Formula & Symmetry & System & Method & Remark & Result \\
\hline
cubic FeKRb2F6 & - & in the unit cell of Rb2KScF6 & GGA-PBEsol & doubtful & hole effective mass (harmonic mean over directions) 3.669 mₑ \\
KTcO4 (potassium technetium oxide) & I4_1/a, no. 88 & external pressure of 3 GPa & GGA-PBE & doubtful & hole effective mass (harmonic mean over directions) 4.682 mₑ \\
brannerite-type V2CuO6 & C2/m, no. 12 & - & LAK & not the ground state; doubtful & hole effective mass (harmonic mean over directions) 5.983 mₑ \\
Al3AsSb2 & P3m1, no. 156 & - & LDA & - & hole effective mass (harmonic mean over directions) 0.200 mₑ; G_Hill 34.78 GPa; VRH Young's modulus 87.63 GPa; elastic modulus C11 112.3 GPa; elastic modulus C12 37.06 GPa \\
TlI & - & sheet, +0.5% biaxial strain in its plane & GGA-PBE & - & hole effective mass (harmonic mean over directions) 0.358 mₑ; E_strained − E_unstrained 0.246 meV per atom; average in-plane stress σ2D (+ tensile, − compressive) 0.129 N/m \\
ordered Ge1.5Si1.5N4 & C2, no. 5 & - & GGA-PBE & doubtful & hole effective mass (harmonic mean over directions) 1.422 mₑ \\
KH2PO3S & Cm, no. 8 & under biaxial strain of +3% in the (100) plane, other dimensions fixed & GGA-PBEsol & doubtful & hole effective mass (harmonic mean over directions) 8.504 mₑ \\
Zn4SiGe3N8 & P1, no. 1 & -2.4% uniaxial deformation along [010] & r²SCAN & - & hole effective mass (harmonic mean over directions) 1.300 mₑ; E_strained − E_unstrained 4.158 meV per atom; σ (uniaxial, tension positive) -4.704 GPa \\
Li2PdSe2 (lithium palladium selenide) & Immm, no. 71 & - & LDA & doubtful: the gap is so narrow that the bands may be inverted & hole effective mass (harmonic mean over directions) 1.184 mₑ \\
InAlSeTe & P3m1 & +1.6% biaxial strain in the (0001) plane, other dimensions held & rev-vdW-DF2 & - & hole effective mass (harmonic mean over directions) 0.288 mₑ; E_strained − E_unstrained 3.766 meV per atom; average in-plane stress (tensile positive) 1.222 GPa \\
h-BN & P6_3/mmc, no. 194 & +1.5% axial strain along [0001] at fixed cross-section & rev-vdW-DF2 & doubtful & hole effective mass (harmonic mean over directions) 1.150 mₑ \\
K2TlScBr6 (potassium thallium scandium bromide) & Fm-3m, no. 225 & - & GGA-PBE & - & hole effective mass (harmonic mean over directions) 0.585 mₑ \\
Ge4S2SeTe & Pm, no. 6 & biaxial ε∥ = +2%, (001) plane & rev-vdW-DF2 & - & hole effective mass (harmonic mean over directions) 0.405 mₑ; average in-plane stress (tensile positive) 1.544 GPa \\
AlB5N6 & Amm2 & - & LAK & doubtful & hole effective mass (harmonic mean over directions) 1.148 mₑ \\
Ba3HfTi2O9 (barium hafnium titanium oxide) & P4/mmm, no. 123 & -1% uniaxial deformation along [001] & GGA-PBE & doubtful & hole effective mass (harmonic mean over directions) 1.283 mₑ \\
MgSrLi8B4O12 & P2/m, no. 10 & - & PBE+D3(BJ) & - & hole effective mass (harmonic mean over directions) 5.518 mₑ \\
TaVO5 & Pm & - & r²SCAN & - & hole effective mass (harmonic mean over directions) 1.934 mₑ \\
YbMg2SbBi & P3m1 & -2.25% uniaxial strain along [0001] & SCAN & 4f levels left out & hole effective mass (harmonic mean over directions) 0.189 mₑ; E_strained − E_unstrained 2.739 meV per atom; σ (uniaxial, tension positive) -1.435 GPa \\
Ti3GeO8 & P3m1, no. 156 & biaxial ε∥ = +1%, (11-20) plane & GFN1-xTB (tight binding) & - & hole effective mass (harmonic mean over directions) 2.332 mₑ; E_strained − E_unstrained 0.664 meV per atom; average in-plane stress (tensile positive) 1.454 GPa \\
ScAlN2 & P3m1 & - & LDA (VWN) & doubtful & hole effective mass (harmonic mean over directions) 8.125 mₑ \\
Mg5Zn2O7 (magnesium zinc oxide) & R-3m, no. 166 & -0.75% uniaxial deformation along [11-20] & GGA-PBEsol & - & hole effective mass (harmonic mean over directions) 1.352 mₑ; E_strained − E_unstrained 0.512 meV per atom; σ (uniaxial, tension positive) -2.103 GPa \\
Si2CO6 & C2 & -1% biaxial strain in the (001) plane & LDA & - & hole effective mass (harmonic mean over directions) 2.857 mₑ; E_strained − E_unstrained 1.297 meV per atom; average in-plane stress (tensile positive) -1.645 GPa \\
Pb2ZrHfO6 (lead zirconium hafnium oxide) & I4mm, no. 107 & - & GGA-PBEsol & - & hole effective mass (harmonic mean over directions) 0.558 mₑ \\
ordered Sc0.5In0.5N & P4/mmm, no. 123 & - & GGA-PBEsol & doubtful & hole effective mass (harmonic mean over directions) 0.517 mₑ \\